Simulation summary

Compound; Space group; Method; Remark; Magnetic moment [μB per atom]; measured
BaSr2Au2As2; Immm; GGA-PBE; -; 0.00; -
triclinic Pb2(HF2)(PF6)F2; P-1; r²SCAN+rVV10; -; 0.00; -
tetragonal Ga2TeSe2; I4_1md; GGA-PBE; -; 0.00; -
trigonal PrAl2Si2; P-3m1; GGA-PBE; 4f moments left out; 0.00; -
monoclinic Na(HF)2F·H2O; Cc; r²SCAN+rVV10; -; 0.00; -
Sr2YRuO6; P21/c; r²SCAN+rVV10; -; 0.00; -
cubic CsBaPaZrO6; F-43m; r²SCAN; -; 0.00; -
rhombohedral Sc2Fe3Co; R-3m; GGA-PBE; -; 1.01; -
rocksalt AgBr; -; r²SCAN; -; 0.00; -
tetragonal CdTe; I4/m; GGA-PBE; -; 0.00; -
orthorhombic Na3FeO4; Pmn2_1; r²SCAN+U; -; 0.00; -
monoclinic RbAuI2Br; C2/m; r²SCAN+rVV10; -; 0.00; -
orthorhombic MoSi2O5(PO4); Ccc2; r²SCAN+U; the magnetic order is undecided; 0.00; -
Sr2Mn2O5; Pbam; r²SCAN+U+rVV10; -; 0.00; -
CoPd; Pm-3m; r²SCAN; -; 0.00; CoPd (phase not stated): saturation moment per atom = 1.16 μB
tetragonal RbLu2F7; P4/mbm; GGA-PBE; -; 0.00; -
rhombohedral KNa2Au3As2; R-3m; r²SCAN; -; 0.00; -
Ca3U2Cl12; P-3; r²SCAN+rVV10; the magnetic order is undecided; 0.35; -
orthorhombic Cs2Cu2ZrSe4; C222; r²SCAN+rVV10; -; 0.00; -
tetragonal ordered In0.5Al0.5Sb; I-42d; r²SCAN+rVV10; -; 0.00; -
tetragonal CaB2C4; I4/mmm; r²SCAN; -; 0.00; -
orthorhombic ordered ZnTe0.75S0.25; Pmn2_1; r²SCAN+rVV10; -; 0.00; -
orthorhombic NdTe3; Cmcm; r²SCAN+rVV10; 4f moments left out; 0.00; -
tetragonal SrNi2P2; I4/mmm; r²SCAN; -; 0.00; -
orthorhombic TiVO4; Pmc2_1; r²SCAN+U; -; 0.00; -
tetragonal ordered Mg0.8Cd0.2Te; I-4; HSEsol; -; 0.00; -
triclinic CsFe2O4; P-1; r²SCAN+U; the magnetic order is undecided; 0.00; -
olivine-type Na2BeF4; -; r²SCAN+rVV10; -; 0.00; -
rhombohedral RbHoO2; R-3m; GGA-PBE; 4f moments left out; 0.00; -
Pb2VTcO6; P4/mbm; r²SCAN+U; -; 0.00; -
orthorhombic KRa2Nb3O10; Cmc2_1; HSE; -; 0.00; -
hexagonal Re3Ir; P6_3/mmc; GGA-PBE; -; 0.00; -